First-principles data

Task: estimate the PET-OMat-S (machine-learned potential) result for PdPt [R$\bar{3}$m] (remark: without LO-TO splitting).
Answer: highest optical phonon frequency at Γ 203 cm⁻¹

Q: What does PBEsol give for ordered MgHf$_{1.5}$Zr$_{0.5}$In$_3$ [I4mm]?
A: The volume per atom is 21 Å³/atom.

Task: estimate the optB88-vdW result for InGa$_2$Si [Pmmm] (remark: doubtful: it includes the strain energy of another functional's geometry).
Answer: formation enthalpy 0.2 eV per atom

Q: What does HISS+SOC give for TaW$_5$ [P$\bar{1}$]?
A: The calculated band-gap energy is 0.0 eV.

Task: estimate the PBEsol result for Mg3Ir2RhSn3 [P-62m] (on the lattice of Mg3Ir2RhGa3).
Answer: resistivity ρ at 300 K 13 uOhm cm

Task: estimate the MACE-MPA-0 (machine-learned potential) result for Sr$_2$CaPbTe$_4$ [P2/m].
Answer: shear modulus (VRH average) 22.13 GPa, isotropic Young's modulus in the Voigt–Reuss–Hill (VRH) scheme 55.02 GPa, Poisson's ratio ν$_H$ in the Hill approximation 0.243, longitudinal sound speed in the polycrystalline material 3.486 km/s, v$_t$ (polycrystal) 2.031 km/s and Debye temperature Θ$_D$ from the average sound velocity 203.0 K

Q: What does r2SCAN give for Sc$_2$BiAs [R$\bar{3}$m]?
A: The formation enthalpy is -1.2 eV per atom.

Task: estimate the HSE06 result for Ta2NbAsP2 [Amm2] (-3% uniaxial strain along [001]).
Answer: N(E) within ~0.2 eV of E$_F$ 0.125 states/eV per atom, energy relative to the unstrained structure 11.23 meV per atom and axial stress under uniaxial loading (tensile positive) -7.557 GPa

Task: estimate the PBEsol result for GeO$_2$ [Pna2$_1$].
Answer: lowest optical phonon frequency at Γ (imaginary shown as negative) 85.05 cm⁻¹

Q: What does N12 give for CsRbPdCl4 [Pmmm]?
A: The Debye temperature Θ$_D$ from the average sound velocity is 138.9 K.

Task: estimate the MACE-MPA-0 (machine-learned potential) result for Cr$_3$C [Immm].
Answer: formation enthalpy 0.0 eV per atom

Q: What does OFR2 give for CaP [P$\bar{6}$m2]?
A: The calculated direct gap E$_g$,dir is 1.308 eV.

Q: What does HSE12 give for NaLaVO4 [P4/nmm] (-0.75% uniaxial strain along [001]) (remark: not the ground state)?
A: The magnetic moment per atom is 0.1 Bohr magnetons per atom.

Task: estimate the SCAN+rVV10 result for TiCoGe [P$\bar{6}$m2].
Answer: magnetic moment per atom 0.3 Bohr magnetons per atom

Task: estimate the Stillinger-Weber (force field) result for Zn6SSe2Te3 [P3m1].
Answer: lowest optical phonon frequency at Γ (imaginary shown as negative) 34.82 cm⁻¹

Task: estimate the HSE06 result for Ba2SrTiSn2O9 [P-3m1].
Answer: c$_{33}$ 311.9 GPa, c$_{44}$ 104.0 GPa, maximum phonon frequency at Γ (simulation cell) 794.4 cm⁻¹, Poisson's ratio ν$_H$ in the Hill approximation 0.243, longitudinal sound speed in the polycrystalline material 6.872 km/s and v$_t$ (polycrystal) 4.006 km/s

Q: What does HSE12+SOC give for Ba$_3$SrBi$_2$O [Immm]?
A: The calculated band-gap energy is 0.6 eV.

Task: estimate the PBEsol result for ordered Sn$_{0.4}$Si$_{0.2}$Ge$_{0.4}$ [R3m] (pressurized to 8 GPa).
Answer: volume per atom 24 Å³/atom

Q: What does r2SCAN give for Ca$_2$H$_3$Br [P$\bar{3}$m1]?
A: The static relative permittivity is 13.

Task: estimate the r2SCAN+rVV10 result for Ge$_2$TeSe$_6$ [C2/m].
Answer: crystal density 5.617 g/cm^3, nearest-neighbor distance averaged over all atoms 2.592 angstrom, a-axis length 16.23 angstrom, b 3.699 angstrom, cell parameter along the c axis 7.585 angstrom and lattice angle β of the conventional cell 104.3 deg

Q: What does HSE06 give for Ba2RuSnO6 [P4/mmm]?
A: The N(E) within ~0.2 eV of E$_F$ is 0.108 states/eV per atom.

Q: What does r2SCAN give for GaBP$_2$ [P3m1] (-1.5% biaxial strain parallel to (0001))?
A: The energy relative to the unstrained structure is 6.102 meV per atom and the half-trace of the in-plane stress tensor (compression negative) is -4.241 GPa.

Task: estimate the MACE-MPA-0 (machine-learned potential) result for Rb$_4$PbP$_2$ [R$\bar{3}$m] (remark: without LO-TO splitting).
Answer: highest optical phonon frequency at Γ 237 cm⁻¹

Task: estimate the r2SCAN+D4 result for CsInO$_2$ [R$\bar{3}$m].
Answer: effective mass of electrons 0.31 m_e

Q: What does MACE-MPA-0 (machine-learned potential) give for Mg2TiAl [P4/mmm]?
A: The lowest optical phonon frequency at Γ (imaginary shown as negative) is 186.3 cm⁻¹.

Task: estimate the vdW-DF-cx result for half-Heusler MgPtSb (+1% biaxial strain parallel to (110)).
Answer: lowest optical phonon frequency at Γ (imaginary shown as negative) 130.7 cm⁻¹

Q: What does LDA (VWN) give for IrGe$_2$ [Pnnm]?
A: The N(E) within ~0.2 eV of E$_F$ is 0.416 states/eV per atom.

Task: estimate the HSE06 result for Zr$_6$AgGa [Pm$\bar{3}$].
Answer: N(E) within ~0.2 eV of E$_F$ 0.836 states/eV per atom

Task: estimate the PBEsol result for InAuNiSn [P3m1].
Answer: resistivity ρ at 300 K 8 uOhm cm

Q: What does PBEsol give for Zr$_5$TiN$_6$ [P$\bar{6}$m2]?
A: The resistivity ρ at 300 K is 16 uOhm cm.

Task: estimate the HSE06+D3(BJ) result for N$_2$S$_3$O$_2$ [C2/c].
Answer: calculated band-gap energy 2.3 eV

Task: estimate the PBEsol result for NbTa$_2$VC$_2$ [Pm].
Answer: resistivity ρ at 300 K 27 uOhm cm